Simulation summary

With r²SCAN+rVV10, we obtain for a freestanding (111)-oriented monoclinic ZrO$_2$ (P21/c) thin film with a thickness of 6 cation layers (adsorbate-free, 1 Sr substituted for Zr and 1 O removed per 49 Å² cell, Sr one cation layer below the outermost) (remark: not checked against measurements; includes a lasting rearrangement of the host) a solution energy relative to rock-salt SrO and monoclinic ZrO$_2$ of 0.255 eV per Sr and a dopant-induced shift in the vacuum-level step ΔE$_{vac}$ (dopant side minus far side) of -0.52 eV.
Calculations on a free-standing (001) film of 6 cation layers cut from antipolar orthorhombic (Pbca) Hf0.5Zr0.5O2 (indexed on a 10.0 × 5.2 × 5.1 Å cell, Hf and Zr in alternate planes, bare, doped with 1 Sr for Hf and 1 O vacancy per 53 Å² cell, dopants in the middle layers) with PBEsol on r²SCAN+rVV10 geometries (remark: not checked against measurements; the doped film is only metastable; includes a rearrangement of a face) yield a solution energy relative to rock-salt SrO and monoclinic HfO$_2$ of 0.742 eV per Sr and an unsigned change in vacuum-level step relative to the undoped film of 0.25 eV.